Computed values

| Crystal | System | Method | Remark | Gibbs energy change ΔG for forming the prereaction complex from the separated reactants at 25 °C [kJ mol⁻¹] | Activation free energy from the separated reactants to the first transition state (Si–O bond formation) at 25 °C [kJ mol⁻¹] | Relative free energy ΔG of the adduct IM1 at 25 °C (separated reactants taken as zero) [kJ mol⁻¹] | Second-intermediate free energy referenced to the free reactants (bond broken, entering group bonded to the centre, 25 °C) [kJ mol⁻¹] | Gibbs free energy of TS3 (H transfer) relative to the separated reactants at 25 °C [kJ mol⁻¹] | Product-complex free energy at 25 °C, referenced to the free reactants [kJ mol⁻¹] |
|---|---|---|---|---|---|---|---|---|---|
| the aqueous cleavage of the Si-Ge bond of Si(GeH3)3-GeH3 (a cluster model of SiGe) by OH⁻ | 3 further explicit waters, etchant at 1 mol/L, associative path | ωB97M-V/C-PCM//B3LYP-D4 | this method missed its lab check | 43.5 | 44.9 | 21.4 | 25.8 | 31.2 | -44.1 |